r2SCAN on HSE06 geometries predicts that Tc on Ge's site in rutile GeO2 (P42/mnm) (charge -1, spin 1, about D2h symmetry, nucleus: O with 2 Ge at 1.84 Å and 1 Tc at 2.00 Å, 2.0 Å from the atom with the most spin, mean of 2 alike) (remark: in a test radical the isotropic part was over 25% off the all-electron value) has a ¹⁷O Fermi contact term of -0.27 MHz and a ¹⁷O dipolar hyperfine coupling T (A∥ = a_iso + 2T) of -2.88 MHz.
DD-PBE0 on HSE06 geometries gives a complex of a nitrogen-for-oxygen substitution and the aluminum vacancy in theta-Al2O3 (charge +3, spin 1/2, on the Al site with 4 O at a mean 1.77 Å and the O site with 3 Al at a mean 1.83 Å, about Cs symmetry, nucleus: O with 3 Al at 1.78 to 1.86 Å, 3.75 Å from the atom with the most spin) a ¹⁷O Fermi contact term of -5.94 MHz, a ¹⁷O dipolar hyperfine coupling T (A∥ = a_iso + 2T) of -1.51 MHz, a ¹⁷O nuclear quadrupole coupling e²Qq/h of 3.65 MHz and a Voronoi spin population of the atom of 0.008 electrons.
DD-PBE0 on HSE06 geometries predicts that a complex of a nitrogen-for-oxygen substitution and a tantalum-for-zirconium substitution in monoclinic O2Zr (P2_1/c) (charge -1, spin 1/2, on the O site with 4 Zr at a mean 2.21 Å, about C1 symmetry, nucleus: O with 2 Zr at 2.07 to 2.14 Å and 1 Ta at 2.10 Å, 2.1 Å from the atom with the most spin) has a ¹⁷O Fermi contact term of 2.67 MHz, a ¹⁷O dipolar hyperfine coupling T (A∥ = a_iso + 2T) of -1.44 MHz, a ¹⁷O nuclear quadrupole coupling e²Qq/h of -1.40 MHz and a Voronoi spin population of the atom of 0.017 electrons.
PBEsol on HSE06 geometries predicts that a complex of an aluminum-for-hafnium substitution and a fluorine-for-oxygen substitution in HfO4Zr (Pc) (polar orthorhombic phase, Hf and Zr in alternate (001) planes, charge -1, spin 1/2, on the O site with 2 Hf and 1 Zr at a mean 2.11 Å, about C1 symmetry, nucleus: O with 2 Zr at 2.13 to 2.18 Å and 2 Hf at 2.13 to 2.29 Å, 2.18 Å from the atom with the most spin) has a ¹⁷O Fermi contact term of -5.71 MHz, a ¹⁷O dipolar hyperfine coupling T (A∥ = a_iso + 2T) of -4.70 MHz, a ¹⁷O nuclear quadrupole coupling e²Qq/h of 0.97 MHz and a Voronoi spin population of the atom of 0.064 electrons.
DD-PBE0 on HSE06 geometries gives a rhenium-for-zinc substitution in wurtzite OZn (charge +2, spin 3/2, about Cs symmetry, nucleus: O with 1 Re at 1.92 Å and 3 Zn at 2.03 to 2.15 Å, 1.92 Å from the atom with the most spin) a ¹⁷O Fermi contact term of -3.15 MHz, a ¹⁷O dipolar hyperfine coupling T (A∥ = a_iso + 2T) of -4.03 MHz, a ¹⁷O nuclear quadrupole coupling e²Qq/h of 2.66 MHz and a Voronoi spin population of the atom of 0.124 electrons.
r2SCAN on HSE06 geometries gives In on Ga's site next to Mg on Ga's site in beta-Ga2O3 (C2/m) (charge 0, spin 1/2, on the Ga site with 6 O at a mean 2.00 Å and the Ga site with 6 O at a mean 2.00 Å, about C1 symmetry, nucleus: O with 2 Ga at 1.91 to 2.09 Å and 1 Mg at 2.13 Å, with the most spin) (remark: in a test radical the isotropic part was over 25% off the all-electron value) a ¹⁷O Fermi contact term of -89.1 MHz and a ¹⁷O dipolar hyperfine coupling T (A∥ = a_iso + 2T) of -108 MHz.
PBEsol on HSE06 geometries predicts that vanadium (V, which isn't a vacancy) on Hf's site in HfSiO4 (I41/amd) (charge 0, spin 1/2, about D2d symmetry, nucleus: O with 1 Si at 1.63 Å and 2 Hf at 2.12 to 2.26 Å, 4.33 Å from the atom with the most spin, mean of 8 alike) has a ¹⁷O Fermi contact term of -0.34 MHz, a ¹⁷O dipolar hyperfine coupling T (A∥ = a_iso + 2T) of -0.21 MHz and a Voronoi spin population of the atom of 0.001 electrons.
hybrid DFT (HSE06) gives a niobium-for-magnesium substitution in MgO (Fm-3m) (charge +1, spin 1, about D4h symmetry, nucleus: O with 5 Mg at 2.06 to 2.13 Å and 1 Nb at 2.18 Å, 2.18 Å from the atom with the most spin, mean of 2 alike) a ¹⁷O Fermi contact term of -0.60 MHz, a ¹⁷O dipolar hyperfine coupling T (A∥ = a_iso + 2T) of 3.24 MHz, a ¹⁷O nuclear quadrupole coupling e²Qq/h of -1.06 MHz, a η of 0.00, a Voronoi spin population of the atom of 0.097 electrons and a N_p↑ − N_p↓ in the atom's PAW sphere of 0.037 electrons.
r2SCAN on HSE06 geometries predicts that a complex of a nitrogen-for-oxygen substitution and the oxygen vacancy in cubic O3Y2 (Ia-3) (charge +2, spin 1/2, about C1 symmetry, nucleus: O with 4 Y at 2.21 to 2.34 Å, 3.28 Å from the atom with the most spin) (remark: in a test radical the isotropic part was over 25% off the all-electron value) has a ¹⁷O Fermi contact term of -2.71 MHz and a ¹⁷O dipolar hyperfine coupling T (A∥ = a_iso + 2T) of -2.32 MHz.
hybrid DFT (HSE06) gives Y on Hf's site next to Y on Hf's site in monoclinic HfO2 (P21/c) (charge -1, spin 1/2, about C1 symmetry, nucleus: O with 3 Hf at 2.05 to 2.16 Å, 2.63 Å from the atom with the most spin) (remark: a lower, rearranged state exists) a ¹⁷O Fermi contact term of -17.0 MHz, a ¹⁷O dipolar hyperfine coupling T (A∥ = a_iso + 2T) of -15.6 MHz, a ¹⁷O nuclear quadrupole coupling e²Qq/h of -1.66 MHz, a η of 0.68, a Voronoi spin population of the atom of 0.090 electrons and a N_s↑ − N_s↓ in the atom's PAW sphere of 0.003 electrons.
r2SCAN on HSE06 geometries gives Cr on Sn's site in rutile SnO2 (P42/mnm) (charge -1, spin 3/2, about D2h symmetry, nucleus: O with 3 Sn at 2.06 to 2.07 Å, 4.27 Å from the atom with the most spin, mean of 8 alike) (remark: in a test radical the isotropic part was over 25% off the all-electron value) a ¹⁷O Fermi contact term of -0.41 MHz and a ¹⁷O dipolar hyperfine coupling T (A∥ = a_iso + 2T) of -0.16 MHz.
hybrid DFT (HSE06) gives a molybdenum-for-titanium substitution in tetragonal O3SrTi (I4/mcm) (charge 0, spin 1, about C4h symmetry, nucleus: O with 1 Mo at 1.96 Å, 1 Ti at 1.97 Å and 2 Sr at 2.70 to 2.71 Å, 1.96 Å from the atom with the most spin, mean of 4 alike) (remark: some of the distortion may be the host's own) a ¹⁷O Fermi contact term of 1.76 MHz, a ¹⁷O dipolar hyperfine coupling T (A∥ = a_iso + 2T) of -3.10 MHz, a ¹⁷O nuclear quadrupole coupling e²Qq/h of -1.32 MHz, a η of 0.86, a Voronoi spin population of the atom of 0.041 electrons and a N_p↑ − N_p↓ in the atom's PAW sphere of 0.007 electrons.